| Formula | Symmetry | Case | Method | Remark | Result |
|---|---|---|---|---|---|
| the reaction N2H4* → NH2NH* + H* on Rh(111) precovered with 1.9 acac per nm² | - | 1.57 nm² cell, acac: acetylacetonate | rev-vdW-DF2 | this method missed its lab check on clean surfaces' barriers; the barrier may be too high, as the path starts above the reactants' lowest state; the clean surface's cell may differ in width | ΔΔE_TS (covered − clean, each vs. gas phase) -0.04 eV |
| Si(111) surface with each topmost Si atom bonded to one H atom | - | etch step (*Si)GeH2Cl + HCl(g) → *SiH + GeH2Cl2(g) (HCl breaking the last Ge-Si back bond), 1.15 nm² supercell | rev-vdW-DF2//r²SCAN+rVV10 | r2SCAN+rVV10 missed its lab check on barriers | activation energy from the adsorbed state 1.76 eV; ΔE‡ measured from the separated reactants 1.49 eV; reverse activation energy relative to the adsorbed products 1.83 eV |
| HfZrO4 | Pc | W on Hf's site, net spin 1 μB at charge -3 and 0 μB at charge -4 | HISS | such barriers missed their lab check, and real ones can be far lower | classical barrier for electron capture at charge state -3 (configuration-coordinate diagram) 0.18 eV; Marcus barrier for electron capture in charge state -3 0.15 eV |
| TaN | Fm-3m | in shear on (110) along [1-10], other stresses relaxed | r²SCAN | not checked against measurements; in r2SCAN the structure is unstable, or nearly so, even before it's strained; earlier instabilities weren't tested | critical engineering shear strain at the stress peak 13 % |
| OH-terminated a-SiO$_{2}$ with 1.4 HCl/nm² adsorbed (rearranged structure) | - | reaction HCl(g) → HCl(surface, split or whole), surface unit cell of 1.45 nm² | (RPA+rSE)@PBEsol//r²SCAN+rVV10 | not checked against measurements; a rebuilt layer, which a real surface needn't reach; one patch of a glass that a learned potential made | mean ΔE$_{rxn}$ from zero up to this coverage -0.58 eV |
| isolated neutral Zn–Mo atom pair | - | lowest electronic state obtained, classical binary collision, repulsive part of the potential only, energy in the centre-of-mass frame | scalar-relativistic Hartree-Fock | not checked against measurements | momentum-transfer cross section at 100 eV 4.26 Å²; momentum-transfer cross section at 300 eV 2.57 Å²; momentum-transfer cross section at 1000 eV 1.41 Å²; momentum-transfer cross section at 3000 eV 0.763 Å² |
| amorphous GaZnO_x (Ga/Zn = 5/1) | - | Zn atom (bonded to 4 O at 1.88 to 2.11 Å), defect-free, melt-quenched sample 2 | LAK on r²SCAN geometries | such values missed their lab check; a learned potential made the glass | ⁶⁷Zn C_Q 40.9 MHz |
| C at the Σ13 (431)[-111] symmetric tilt grain boundary in fcc Cu | - | 1.02 solute atoms per nm² | r²SCAN | this method missed its lab check | min. E$_{seg}$, E(most stable segregation site) − E(most stable site in bulk Cu) -0.85 eV |
| the reaction C2H4* → CH2CH* + H* on Co/Si-terminated CoSi(100) | - | - | rev-vdW-DF2 | this method missed its lab check | activation barrier relative to the adsorbed reactant 1.07 eV; energy of the activated complex relative to the reactant in the gas phase -0.26 eV |
| B-ditantalum pentoxide | - | Ta-site Ru | r²SCAN | the spin is unsure | number of unpaired spins in charge state -3 0.0; m$_{loc}$(Ru), q = +2, PAW-sphere projection 0.57 μ_B; m$_{loc}$(Ru), q = +1, PAW-sphere projection 1.27 μ_B; m$_{loc}$(Ru), q = 0, PAW-sphere projection 1.93 μ_B; m$_{loc}$(Ru), q = -1, PAW-sphere projection 1.42 μ_B; m$_{loc}$(Ru), q = -2, PAW-sphere projection 0.82 μ_B |
| baddeleyite-type hafnium(IV) oxide | - | Hf-site Ni | DD-RSH-CAM | - | minimum Ni–O interatomic distance in charge state -1 1.94 Å; displacement of Ni from the lattice site in charge state -1 0.14 Å; minimum Ni–O interatomic distance in charge state -2 1.97 Å; displacement of Ni from the lattice site in charge state -2 0.23 Å |
| H-loss channel forming SiH$_{2}$Cl⁻ in DEA to gaseous SiH$_{3}$Cl | - | - | r²SCAN-D4//ωB97X-D3(BJ) | not checked against measurements | 0 K thermochemical threshold energy 2.01 eV |
| bare Pt(111) slab | - | Cl atom (in Cl3Hf; bonded to Hf; one of 2 alike) of the adsorbed product of the step HfCl4 → HfCl3* + Cl*, at a coverage of 0.94/nm² | r²SCAN ΔSCF on r²SCAN+rVV10 geometries | not checked against measurements; the program warned about the relaxation's electronic state; the product may have lower forms | Cl 2p3/2 BE shift (after adding the work function of the surface without adsorbates, reference: Cl attached to Hf in HfCl$_{4}$ vapor) -2.42 eV; ΔBE_initial(Cl 2p3/2) vs. Cl bonded to Hf in HfCl$_{4}$(g), with Φ of the adsorbate-free surface added -0.36 eV; Cl 2p3/2 core-level shift minus its initial-state part, both relative to Cl bonded to Hf in gas-phase HfCl$_{4}$ and with the adsorbate-free surface work function added -2.06 eV |
| loss of H⁻ from SiH$_{2}$(C$_{2}$H$_{4}$) on gas-phase electron attachment to leave neutral SiH(C$_{2}$H$_{4}$) | - | - | B2GP-PLYP-D3(BJ)//ωB97X-D3(BJ) | not checked against measurements | 0 K thermochemical threshold energy 3.31 eV |
| amorphous InGaZnO4 | - | H on metal at an O vacancy holding one H (charge -1; with two electrons trapped on metals) | r²SCAN | such values missed their lab check, which had only other elements; a learned potential made the glass; some sites may ionize in a larger cell; some sites aren't minima in HSE06; some sites include a lasting rearrangement of the glass; most sites are probably less stable than at charge +1 | ²H C_Q magnitude (mean of 47 sites) 0.066 MHz; smallest absolute ²H quadrupole coupling constant C_Q among 47 sites 0.028 MHz; highest absolute value of C_Q(²H) across 47 sites 0.102 MHz; standard deviation (1σ) of the magnitude of the ²H quadrupolar coupling constant C_Q over 47 sites 0.015 MHz; size of the quadrupole coupling C_Q of ²H (mean over the 5 sites where it's bonded to 1 Ga) 0.076 MHz; size of the quadrupole coupling C_Q of ²H (mean over the 10 sites where it's bonded to 1 Ga and 1 Zn) 0.071 MHz |
| surface obtained by adsorbing 1.7 HCl per nm² on the bare (111) face of bixbyite-structured In$_{2}$O$_{3}$ | - | surface unit cell of 1.78 nm² | r²SCAN+rVV10 | - | vacuum level offset between the modified and unmodified surfaces (modified minus unmodified), referenced to the bulk-like region of the slab -0.05 eV |